Calculated properties

1. SnCd3Te4 in I-42m: DFT (PBEsol) (remark: doubtful: the cell is unstable against strain in DFT) elastic stiffness coefficient c11 43.17 GPa, elastic stiffness coefficient c12 34.05 GPa, elastic stiffness coefficient c13 33.50 GPa, elastic stiffness coefficient c33 43.88 GPa, elastic stiffness coefficient c44 -7.75 GPa
2. La3Sn2Ga in P-3m1: hybrid DFT (HSE06) (remark: doubtful: the cell is unstable against strain in DFT) elastic stiffness coefficient c11 58.55 GPa, elastic stiffness coefficient c12 70.03 GPa, elastic stiffness coefficient c13 30.79 GPa, elastic stiffness coefficient c33 101.2 GPa, elastic stiffness coefficient c44 -2.52 GPa
3. LiZnGe in F-43m, no. 216: SevenNet-l3i5 (machine-learned potential) elastic stiffness coefficient c11 35.32 GPa, elastic stiffness coefficient c12 44.83 GPa, elastic stiffness coefficient c44 -115.3 GPa
4. Hf₂Sn in I4/mmm, no. 139: MACE-MPA-0 (machine-learned potential) elastic stiffness coefficient c11 99.31 GPa, elastic stiffness coefficient c12 127.2 GPa, elastic stiffness coefficient c13 89.60 GPa, elastic stiffness coefficient c33 195.2 GPa, elastic stiffness coefficient c44 74.77 GPa
5. LaTaAs in P4/nmm, no. 129: HSEsol elastic stiffness coefficient c11 132.9 GPa, elastic stiffness coefficient c12 156.2 GPa, elastic stiffness coefficient c13 55.53 GPa, elastic stiffness coefficient c33 140.8 GPa, elastic stiffness coefficient c44 53.64 GPa
6. LaInN in P4/nmm, no. 129: hybrid DFT (HSE06) elastic stiffness coefficient c11 44.98 GPa, elastic stiffness coefficient c12 51.19 GPa, elastic stiffness coefficient c13 12.40 GPa, elastic stiffness coefficient c33 16.54 GPa, elastic stiffness coefficient c44 3.18 GPa
7. Sn3InO in Pm-3m: SevenNet-l3i5 (machine-learned potential) elastic stiffness coefficient c11 43.42 GPa, elastic stiffness coefficient c12 28.93 GPa, elastic stiffness coefficient c44 -2.85 GPa
8. Pb₃Nb₂O₈ in R-3m, no. 166: DFT (PBEsol) (remark: doubtful: the cell is unstable against strain in DFT) elastic stiffness coefficient c11 83.00 GPa, elastic stiffness coefficient c12 59.08 GPa, elastic stiffness coefficient c13 73.76 GPa, elastic stiffness coefficient c33 202.9 GPa, elastic stiffness coefficient c44 -13.76 GPa
9. LaCu₂Sn₃ in P6/mmm, no. 191: DFT (r2SCAN) elastic stiffness coefficient c11 88.20 GPa, elastic stiffness coefficient c12 64.13 GPa, elastic stiffness coefficient c13 52.89 GPa, elastic stiffness coefficient c33 134.5 GPa, elastic stiffness coefficient c44 -0.21 GPa
10. K2HgSiS4 in I-42m: DFT (PBEsol) (remark: doubtful: the cell is unstable against strain in DFT) elastic stiffness coefficient c11 39.02 GPa, elastic stiffness coefficient c12 32.74 GPa, elastic stiffness coefficient c13 24.74 GPa, elastic stiffness coefficient c33 75.65 GPa, elastic stiffness coefficient c44 -20.97 GPa
11. SrMgO2 in P4/nmm: MACE-MPA-0+D3(BJ) (machine-learned potential) (remark: doubtful: the cell is unstable against strain in DFT) elastic stiffness coefficient c11 -897.6 GPa, elastic stiffness coefficient c12 1182 GPa, elastic stiffness coefficient c13 28.54 GPa, elastic stiffness coefficient c33 180.6 GPa, elastic stiffness coefficient c44 42.69 GPa
12. Ga₂AlNSb₂ in P3m1, no. 156: PET-OMat-S (machine-learned potential) (remark: doubtful: the cell is unstable against strain in DFT) elastic stiffness coefficient c11 10.19 GPa, elastic stiffness coefficient c12 90.65 GPa, elastic stiffness coefficient c13 37.30 GPa, elastic stiffness coefficient c33 107.7 GPa, elastic stiffness coefficient c44 10.43 GPa
13. YVSe₄ in I4₁/a, no. 88: PET-OMAD-S (machine-learned potential) (remark: doubtful: the cell is unstable against strain in DFT) elastic stiffness coefficient c11 89.49 GPa, elastic stiffness coefficient c12 55.97 GPa, elastic stiffness coefficient c13 49.88 GPa, elastic stiffness coefficient c33 85.78 GPa, elastic stiffness coefficient c44 10.40 GPa
14. TiNbAs in P4/nmm, no. 129: PET-OMAD-S (machine-learned potential) (remark: doubtful: the cell is unstable against strain in DFT) elastic stiffness coefficient c11 170.9 GPa, elastic stiffness coefficient c12 173.4 GPa, elastic stiffness coefficient c13 83.75 GPa, elastic stiffness coefficient c33 309.3 GPa, elastic stiffness coefficient c44 30.43 GPa
15. AgIrS₂ in P-3m1, no. 164: PET-OMAD-S (machine-learned potential) elastic stiffness coefficient c11 176.3 GPa, elastic stiffness coefficient c12 91.40 GPa, elastic stiffness coefficient c13 78.61 GPa, elastic stiffness coefficient c33 138.6 GPa, elastic stiffness coefficient c44 -0.55 GPa
16. NaK₂P in Fm-3m, no. 225: DFT (PBEsol) elastic stiffness coefficient c11 16.46 GPa, elastic stiffness coefficient c12 19.44 GPa, elastic stiffness coefficient c44 19.92 GPa